Calculated properties

| crystal | system | method | remark | result |
|---|---|---|---|---|
| SnS-type monolayer of Pb₂SeTe (Pb and Se above, Pb and Te below) | lowest form kept from a search in a 2×2 cell, on the polar form's lattice, space group Cmm2 | r2SCAN+rVV10 | not checked against measurements; only roughly relaxed, and may have returned to the polar or another known form | energy relative to the polar form 5.00 meV per 4-atom cell; magnitude of the electrostatic potential step across it 0.13 V; thickness between its outer atomic planes 3.06 Å |
| 1L-SiSe in the SnS-type phase | without the polar distortion, lattice held at that of the polar form | DFT (LDA) | not checked against measurements; the gap closes away from the polar form, so it's sensitive to the k-mesh; the gap closes, so it's sensitive to the k-mesh | energy relative to the polar form 59.65 meV per 4-atom cell |
| 2D PbSnS₂ (SnS prototype), top Sn+S, bottom Pb+S | zigzag-polarized form, at the polar phase's lattice | DFT (LDA) | not checked against measurements | energy relative to the polar form 0.68 meV per 4-atom cell |
| single layer of SnS-type SnSiSeTe with Si and Se in the upper sublayer and Sn and Te in the lower sublayer | diagonal-polar structure, own optimized cell | DFT-r2SCAN | not checked against measurements; the gap closes away from the polar form, so it's sensitive to the k-mesh | energy relative to the polar form 119.94 meV per 4-atom cell |
| 2D SnGeS₂ (SnS prototype), top Ge+S, bottom Sn+S | without the polar distortion, lattice held at that of the polar form | HSE06 on r2SCAN+rVV10 geometries | not checked against measurements | energy relative to the polar form 475.30 meV per 4-atom cell |
| an SnS-type monolayer of PbGeTe2 (Ge and Te above, Pb and Te below) | in a form with the polar displacement turned along the zigzag axis, on the polar form's lattice | DFT-PBEsol | not checked against measurements | energy relative to the polar form 29.80 meV per 4-atom cell |
| 2D SiGeSe₂ (SnS prototype), top Si+Se, bottom Ge+Se | nonpolar reference, fully relaxed | DFT-PBEsol | not checked against measurements; the gap closes, so it's sensitive to the k-mesh | energy relative to the polar form 37.93 meV per 4-atom cell |
| SnS-type monolayer of Si₂SeTe (Si and Se above, Si and Te below) | zigzag-polarized form, at the polar phase's lattice | DFT-r2SCAN | not checked against measurements; the gap closes away from the polar form, so it's sensitive to the k-mesh | energy relative to the polar form 762.11 meV per 4-atom cell |
| 2D SnGeTe₂ (SnS prototype), top Ge+Te, bottom Sn+Te | without the polar distortion, lattice held at that of the polar form | DFT (LDA) | not checked against measurements | energy relative to the polar form 23.40 meV per 4-atom cell |
| SnS-type monolayer of Si₂STe (Si and S above, Si and Te below) | nonpolar reference, fully relaxed | DFT-PBEsol | not checked against measurements; the gap closes away from the polar form, so it's sensitive to the k-mesh; the gap closes, so it's sensitive to the k-mesh | energy relative to the polar form 130.52 meV per 4-atom cell |
| an SnS-type monolayer of Sn2SSe (Sn and S above, Sn and Se below) | in a form with no polar shift, on its own relaxed lattice | DFT-PBEsol | not checked against measurements | energy relative to the polar form 9.82 meV per 4-atom cell |
| 1L-PbTe in the SnS-type phase | nonpolar reference, fully relaxed | DFT-r2SCAN | not checked against measurements; it has no polar well | energy relative to the polar form 0.00 meV per 4-atom cell |
| single layer of SnS-type SnGeSSe with Ge and Se in the upper sublayer and Sn and S in the lower sublayer | diagonal-polar structure, own optimized cell | DFT-r2SCAN | not checked against measurements | energy relative to the polar form 75.39 meV per 4-atom cell |
| an SnS-type monolayer of PbGeSe2 (Ge and Se above, Pb and Se below) | in a form with no polar shift, on the polar form's lattice | r2SCAN+rVV10 | not checked against measurements | energy relative to the polar form 220.46 meV per 4-atom cell |
| 2D SnSiTe₂ (SnS prototype), top Si+Te, bottom Sn+Te | nonpolar reference, fully relaxed | DFT-PBEsol | not checked against measurements | energy relative to the polar form 53.23 meV per 4-atom cell |
| an SnS-type monolayer of SnSe | at -2% strain along the zigzag axis with the other axis held, in a form that is relaxed from a start with the two planes slid opposite ways, and the metals close together between the chalcogens, on the polar form's lattice | r2SCAN+rVV10 | not checked against measurements | energy relative to the polar form 202.82 meV per 4-atom cell |